gaseous FeO, name: iron monoxide; ωB97X-D3(BJ); Hirshfeld charge on the Fe atom 0.45 e; Hirshfeld charge on the O atom -0.45 e; Hirshfeld spin population on the Fe atom 3.58; Hirshfeld spin population on the O atom 0.42
dried amorphous SiO2, with strained, exposed Si and 1.4 free OH per nm², C atom (bonded to O and 2 C) of intact adsorbed acetone, coverage 0.69 per nm²; r2SCAN on r2SCAN+rVV10 geometries (remark: one small patch, and a learned potential made the glass; the surface is metastable, as it has a lower form; at best metastable, as a reacted form is lower); Bader charge of C (ground state) 0.82 e
fcc Ag, Co_Ag–Va_Ag center, in the lowest form on its migration path; RPBE; local moment on the solute 1.9 μB; change in the total moment from the defect 1.9 μB
clean Si(001)-2×1, reaction GeH3CH3(g) → GeH2CH3* + H* (dissociative adsorption) at neighbouring atoms of two dimers in one row (bare Si and bare Si), 2.36 nm² cell; HSE06-D3(BJ)//r2SCAN+rVV10 (remark: r2SCAN+rVV10 missed its lab check on barriers; other bonds change too; the product isn't quite the equation's); reverse barrier 1.86 eV